Calculated properties

formula	space group	method	remark	Pugh ratio (K/G)	longitudinal wave velocity [km s⁻¹]	transverse acoustic velocity [km s⁻¹]	mean acoustic wave velocity [km s⁻¹]	TD [K]	minimum lattice thermal conductivity κ_min [W/m-K]
CrCs2F6Na	R-3m, No. 166	r²SCAN+U	-	1.96	3.86	2.13	2.37	275	0.68
CaGaMg	Pmmn, No. 59	r2SCAN	metallic, and in good metals electrons carry most of the heat	1.61	4.98	2.90	3.22	330	0.71
Cu3FeZr4	P4/mmm, No. 123	r2SCAN	metallic, and in good metals electrons carry most of the heat	3.31	4.82	2.24	2.52	291	0.78
Hf6MnGa2	P-62m	r2SCAN	metallic, and in good metals electrons carry most of the heat	1.90	3.96	2.20	2.45	271	0.64